| Crystal | Symmetry | System | Functional | Remark | Result |
|---|---|---|---|---|---|
| HfZrO4 | Pc, no. 7 | N_O-W_Hf, polar orthorhombic phase, Hf and Zr in alternate (001) planes, charge 0, spin 1/2, on the O site with 2 Hf and 1 Zr at a mean 2.11 Å, about C1 symmetry, nucleus: Zr with 7 O at 2.04 to 2.28 Å, 3.4 Å from the atom with the most spin | DD-PBE0 on HSE06 geometries | hardly checked against measurements for such a metal; the isotropic part lacks core polarization | axial hyperfine parameter b of ⁹¹Zr (defined by A∥ = a + 2b) -0.86 MHz |
| bixbyite In2O3 | Ia-3, no. 206 | Ga_In-V_In, charge state -1, at the In site coordinated by 6 O at 2.13–2.23 Å | DFT-r2SCAN | - | net atomic charge from Bader analysis for one In atom 4.6 Å from the center of the defect 1.95 e; net atomic charge from Bader analysis for one In atom 5.1 Å from the center of the defect 1.89 e |
| volume diffusion of boron in tungsten | - | - | RPBE | the same calculation in r2SCAN missed its lab check | activation energy for diffusion (including any defect formation energy) 1.57 eV |
| reaction Pt(PF3)* → Pt* + PF3* on Si-terminated PtSi(011) (axes b < a < c) precovered with 12.7 Pt per nm² | - | cell cross-section 1.58 nm^2 | harmonic transition-state theory on rev-vdW-DF2 | this method missed its lab check on clean surfaces' barriers; the surface itself rearranges; the layer rearranges into a lower form than its reference; an adsorbed state may be short-lived; the layer has a lower arrangement that the search missed; the barrier may be far too high, as the path may not begin at the reactant's lowest pose; counts from the reactant's rearranged layer; the top may be too high, as its layer is in a higher form than the reactant's; the layer is metastable; only an estimate, as no saddle converged | log10(k1/s⁻¹), forward step, T = 200 °C 5.3; log10(k1/s⁻¹), forward step, T = 300 °C 6.5; log10(k1/s⁻¹), forward step, T = 400 °C 7.3 |
| NO adsorbed on Si(110), with one H on each top Si atom | - | coverage 0.80 per nm², intact | RPBE-D3//r2SCAN+rVV10 | not checked against measurements; at best metastable, as a reacted form is lower in r2SCAN+rVV10 | adsorption energy E_ads (negative = exothermic) -0.11 eV |
| uncovered (111) face of copper | - | C atom (in C8H13Pt; bonded to 3 H and Pt; one of 2 alike) of the adsorbed product of the step Pt(MeCp)Me3 → Pt(MeCp)Me2* + Me*, adsorbed at an areal density of 1.14/nm² | r2SCAN ΔSCF on r2SCAN+rVV10 geometries | its lab check passed, but had no case like this; the product may have lower forms | C 1s BE (vs. EF, one-point calibration to experiment) 283.89 eV |
| CuAu-type InGaAs2 | - | Si_In, In and Ga on alternate (001) planes (real alloy largely random), charge state +1, D2d symmetry | HSE06 at r2SCAN's lattice | - | Si–As separation averaged over 4 neighbours of the defect's silicon atom (64-site supercell, single-k-point sampling) 2.417 Å |
| B-Nb2O5 | - | Er_Nb | DD-RSH-CAM | a further charge may be stable | highest thermodynamically stable charge state 0.00 e; lowest stable net charge -2 e |
| gamma-InSe | R3m, no. 160 | Ni_i | r2SCAN+rVV10 with HSE06 band edges | a lower state may be missing; a further charge may be stable | highest thermodynamically stable charge state 1 e; lowest stable net charge 0.00 e |
| bare (0001) face of beta-Si3N4 | - | I atom (bonded to Si of the surface) of reacted SiH2I2 (split into H2ISi (on N and Si) and I (on Si)), adsorbed at an areal density of 0.67/nm² | PBEsol ΔSCF on r2SCAN+rVV10 geometries | its lab check passed, but had no case like this; the surface is metastable, as it has a lower form; other products may be lower | EB(I 3d5/2) (adsorbate-free surface E_vac = 0, calibrated to one experimental line) 625.47 eV |
| initially clean Ge(100)-p(2×2) (asymmetric dimers) with 18.8 O/nm² added | - | recoil ejection of GeO from the surface, GeO kicked as a unit along the outward surface normal, shared ligands included, bound by 3 Ge-O and 1 O-Ge bonds, Ge 1.11 Å below the topmost atom, 1.28 nm² supercell, T = 0 K | r2SCAN molecular dynamics | not checked against measurements | estimated asymptotic outward kinetic energy of GeO2 for an initial recoil energy of 18.21 eV 0.10 eV; estimated asymptotic outward kinetic energy of GeO2 for an initial recoil energy of 20.05 eV 3.43 eV |
| tetragonal rutile SnO2 | - | Ga_Sn-V_O, charge +2, spin 1/2, about Cs symmetry, nucleus: Sn with 6 O at 2.04 to 2.10 Å, 4.85 Å from the atom with the most spin, mean of 2 alike | DFT-HSE06 | the isotropic part lacks core polarization | Fermi contact term of the ¹¹⁹Sn hyperfine interaction 12.2 MHz; ¹¹⁹Sn dipolar hyperfine coupling T (A∥ = a_iso + 2T) -0.67 MHz |